First-principles data

Within r²SCAN+rVV10, As$_{2}$Cs$_{2}$NaTl (Ibam) is found to have a calculated direct band gap with SOC of 0.93 eV.